Relaxed structures from a DFT study of these cases:
- Rh on Co's site in CoSi2 (Fm-3m)
- Rh on Si's site in CoSi2 (Fm-3m)
- an added Rh atom in CoSi2 (Fm-3m)

They can include metastable forms and reference structures, such as a clean host or a free molecule. Learned potentials proposed many of the starting structures, and made any amorphous part.

A periodic cell (Co64RhSi128), relaxed in r2SCAN:
193
Lattice="0 10.632 10.632 10.632 0 10.632 10.632 10.632 0" pbc="T T T"
Co 7.974 7.974 0.003
Rh 2.658 2.658 0.077
Si 1.208 1.208 1.339
Si 4.108 4.108 1.339
Si 6.654 6.654 1.332
Si 9.294 9.294 1.332
Co 2.658 0.067 2.678
Co 0.067 2.658 2.678
Co 2.658 2.658 2.699
Co 5.249 2.658 2.678
Co 2.658 5.249 2.678
Si 6.647 3.988 3.99
Si 3.988 6.647 3.99
Si 6.65 6.65 3.985
Si 9.302 6.645 3.98
Si 6.645 9.302 3.98
Si 9.298 9.298 3.985
Si 11.96 9.301 3.99
Si 9.301 11.96 3.99
Si 4.051 1.265 4.066
Si 1.265 4.051 4.066
Si 4.051 4.051 4.066
Si 11.897 11.897 4.066
Co 2.658 2.658 5.259
Co 5.341 5.341 5.343
Co 10.629 5.319 5.311
Co 7.974 7.974 5.31
Co 5.319 10.629 5.311
Co 10.607 10.607 5.343
Si 9.295 3.988 6.635
Si 9.303 6.645 6.642
Si 11.959 6.653 6.635
Si 3.988 9.295 6.635
Si 6.645 9.303 6.642
Si 6.653 11.959 6.635
Si 6.649 1.332 6.651
Si 3.985 3.985 6.65
Si 6.649 3.984 6.651
Si 1.332 6.649 6.651
Si 3.984 6.649 6.651
Si 6.659 6.659 6.657
Si 9.289 9.289 6.657
Si 11.964 9.299 6.651
Si 14.616 9.299 6.651
Si 9.299 11.964 6.651
Si 11.963 11.963 6.65
Si 14.617 11.963 6.65
Si 9.299 14.616 6.651
Si 11.963 14.617 6.65
Co 7.972 0.001 7.973
Co 7.972 5.315 7.973
Co 0.001 7.972 7.973
Co 5.315 7.972 7.973
Co 10.633 7.976 7.973
Co 15.947 7.976 7.973
Co 7.976 10.633 7.973
Co 13.29 10.639 7.972
Co 10.639 13.29 7.972
Co 15.941 13.29 7.972
Co 7.976 15.947 7.973
Co 13.29 15.941 7.972
Si 11.909 4.039 9.236
Si 4.039 11.909 9.236
Si 9.29 1.331 9.294
Si 6.644 3.983 9.304
Si 9.29 3.985 9.294
Si 3.983 6.644 9.304
Si 6.643 6.643 9.306
Si 9.286 6.662 9.287
Si 11.963 6.658 9.294
Si 14.617 6.658 9.294
Si 1.331 9.29 9.294
Si 3.985 9.29 9.294
Si 6.662 9.286 9.287
Si 9.305 9.305 9.306
Si 11.965 9.304 9.304
Si 14.615 9.304 9.304
Si 17.275 9.305 9.306
Si 6.658 11.963 9.294
Si 9.304 11.965 9.304
Si 11.961 11.961 9.308
Si 14.619 11.961 9.308
Si 17.276 11.965 9.304
Si 6.658 14.617 9.294
Si 9.304 14.615 9.304
Si 11.961 14.619 9.308
Si 14.619 14.619 9.308
Si 9.305 17.275 9.306
Si 11.965 17.276 9.304
Co 5.316 5.316 10.632
Co 10.603 5.345 10.606
Co 7.974 7.974 10.635
Co 13.29 7.968 10.641
Co 5.345 10.603 10.606
Co 10.632 10.632 10.632
Co 15.948 10.632 10.632
Co 7.968 13.29 10.641
Co 13.29 13.29 10.632
Co 18.612 13.29 10.641
Co 10.632 15.948 10.632
Co 13.29 18.612 10.641
Si 9.296 3.983 11.966
Si 11.84 4.108 11.971
Si 6.644 6.644 11.965
Si 9.294 6.654 11.964
Si 11.965 6.652 11.966
Si 14.615 6.652 11.966
Si 3.983 9.296 11.966
Si 6.654 9.294 11.964
Si 9.304 9.304 11.965
Si 11.96 9.309 11.96
Si 14.62 9.309 11.96
Si 17.276 9.304 11.965
Si 4.108 11.84 11.971
Si 6.652 11.965 11.966
Si 9.309 11.96 11.96
Si 11.961 11.961 11.96
Si 14.619 11.961 11.96
Si 17.271 11.96 11.96
Si 19.928 11.965 11.966
Si 6.652 14.615 11.966
Si 9.309 14.62 11.96
Si 11.961 14.619 11.96
Si 14.619 14.619 11.96
Si 17.271 14.62 11.96
Si 9.304 17.276 11.965
Si 11.96 17.271 11.96
Si 14.62 17.271 11.96
Si 11.965 19.928 11.966
Co 10.64 7.969 13.289
Co 15.94 7.969 13.289
Co 7.969 10.64 13.289
Co 13.29 10.632 13.288
Co 18.611 10.64 13.289
Co 10.632 13.29 13.288
Co 15.948 13.29 13.288
Co 7.969 15.94 13.289
Co 13.29 15.948 13.288
Co 18.611 15.94 13.289
Co 10.64 18.611 13.289
Co 15.94 18.611 13.289
Si 9.298 6.65 14.617
Si 11.96 6.647 14.622
Si 6.65 9.298 14.617
Si 9.302 9.302 14.612
Si 11.961 9.306 14.617
Si 14.618 9.306 14.617
Si 6.647 11.96 14.622
Si 9.306 11.961 14.617
Si 11.96 11.96 14.615
Si 14.62 11.96 14.615
Si 17.274 11.961 14.617
Si 9.306 14.618 14.617
Si 11.96 14.62 14.615
Si 14.62 14.62 14.615
Si 17.274 14.618 14.617
Si 19.933 14.62 14.622
Si 11.961 17.274 14.617
Si 14.618 17.274 14.617
Si 17.277 17.277 14.612
Si 14.62 19.933 14.622
Co 7.974 7.974 15.942
Co 13.29 7.967 15.937
Co 10.629 10.629 15.943
Co 7.967 13.29 15.937
Co 13.29 13.29 15.944
Co 18.613 13.29 15.937
Co 15.951 15.951 15.943
Co 13.29 18.613 15.937
Co 21.239 15.973 15.975
Co 15.973 21.239 15.975
Si 9.303 9.303 17.274
Si 11.959 9.295 17.267
Si 9.295 11.959 17.267
Si 11.959 11.959 17.261
Si 14.621 11.959 17.261
Si 11.959 14.621 17.261
Si 14.621 14.621 17.261
Si 17.285 14.62 17.267
Si 14.62 17.285 17.267
Si 17.277 17.277 17.274
Si 19.921 17.291 17.289
Si 17.291 19.921 17.289
Co 13.29 10.622 18.588
Co 10.622 13.29 18.588
Co 15.958 13.29 18.588
Co 13.29 15.958 18.588
Si 11.909 11.909 19.868
Si 14.671 14.671 19.868
Si 17.294 17.294 19.919
Si 19.918 19.918 19.919
Co 15.977 15.977 21.238
Co 21.235 21.235 21.238
